At the r2SCAN+rVV10 level, a surface Hf atom (bonded to 6 O, and to F of the adsorbate; 2.7 Å below the adsorbate-free surface's top heavy atom; one of 2 alike) beside reacted hexafluorobutadiene (split into F (on Hf) and C4F5 (on O)) on hydroxylated m-HfO2(-111) surface with terminal OH, bridging OH and H2O coverages of 2.3, 2.3 and 2.3 nm⁻² (adsorbed at an areal density of 0.76/nm²) (remark: other products may be lower) shows a shortest Hf-O bond distance of 2.03 Å, a max. Hf-O bond distance of 2.23 Å and a Hf(surface)-F(adsorbate) bond distance of 2.10 Å.